| Formula | Symmetry | Method | Remark | Result |
|---|---|---|---|---|
| langasite-type strontium tantalum gallium silicate | - | r²SCAN | signs depend on the cell's orientation | linear electro-optic coefficient r11 0.35 pm/V; linear electro-optic coefficient r41 -0.30 pm/V |
| Cd₂SeS | P3m1 | r2SCAN and r2SCAN+rVV10 | signs depend on the cell's orientation | linear electro-optic coefficient r33 3.53 pm/V; linear electro-optic coefficient r13 -1.47 pm/V; linear electro-optic coefficient r51 -1.40 pm/V; linear electro-optic coefficient r22 0.33 pm/V |
| Ga₂BaSiSe₆ | P1 | r2SCAN and r2SCAN+rVV10 | signs depend on the cell's orientation | linear electro-optic coefficient r33 -3.32 pm/V; linear electro-optic coefficient r11 -3.18 pm/V; linear electro-optic coefficient r22 -2.39 pm/V; linear electro-optic coefficient r12 -2.28 pm/V; linear electro-optic coefficient r43 2.06 pm/V; linear electro-optic coefficient r61 -1.98 pm/V |
| indium metaphosphate | Cc | r²SCAN | signs depend on the cell's orientation | linear electro-optic coefficient r62 0.08 pm/V; linear electro-optic coefficient r53 -0.08 pm/V; linear electro-optic coefficient r13 -0.06 pm/V; linear electro-optic coefficient r31 0.04 pm/V |
| InCu₂BSe₄ | I4̄ | r²SCAN | signs depend on the cell's orientation | linear electro-optic coefficient r51 3.81 pm/V; linear electro-optic coefficient r13 3.51 pm/V; linear electro-optic coefficient r41 1.75 pm/V; linear electro-optic coefficient r63 0.65 pm/V |
| InLa₅Se₈ | I4̄ | r2SCAN and r2SCAN+rVV10 | signs depend on the cell's orientation | linear electro-optic coefficient r63 -0.92 pm/V; linear electro-optic coefficient r41 -0.62 pm/V; linear electro-optic coefficient r51 -0.56 pm/V; linear electro-optic coefficient r13 0.00 pm/V |
| Zn₃Te₂Se | Cc | r2SCAN and r2SCAN+rVV10 | signs depend on the cell's orientation | linear electro-optic coefficient r33 3.68 pm/V; linear electro-optic coefficient r21 2.56 pm/V; linear electro-optic coefficient r62 2.56 pm/V; linear electro-optic coefficient r11 -2.55 pm/V; linear electro-optic coefficient r42 -1.81 pm/V; linear electro-optic coefficient r51 -1.80 pm/V |
| Cu2BeGeS4 | I-42m | r²SCAN | signs depend on the cell's orientation | linear electro-optic coefficient r41 -1.44 pm/V; linear electro-optic coefficient r63 -1.24 pm/V |
| ZnCdTe₂ | P3m1 | r2SCAN and r2SCAN+rVV10 | signs depend on the cell's orientation | linear electro-optic coefficient r33 -5.74 pm/V; linear electro-optic coefficient r51 1.97 pm/V; linear electro-optic coefficient r13 1.96 pm/V; linear electro-optic coefficient r22 0.10 pm/V |
| Lu₂Ba₂O₅ | Ima2 | r²SCAN | signs depend on the cell's orientation | linear electro-optic coefficient r33 -3.63 pm/V; linear electro-optic coefficient r13 2.66 pm/V; linear electro-optic coefficient r23 1.38 pm/V; linear electro-optic coefficient r51 1.37 pm/V; linear electro-optic coefficient r42 0.74 pm/V |
| WO2F2 | Pmc21 | r2SCAN and r2SCAN+rVV10 | signs depend on the cell's orientation | linear electro-optic coefficient r33 24.9 pm/V; linear electro-optic coefficient r13 2.47 pm/V; linear electro-optic coefficient r23 0.82 pm/V; linear electro-optic coefficient r42 0.73 pm/V; linear electro-optic coefficient r51 0.51 pm/V |
| K2S2 | P-62m | r2SCAN and r2SCAN+rVV10 | signs depend on the cell's orientation | linear electro-optic coefficient r11 -0.02 pm/V |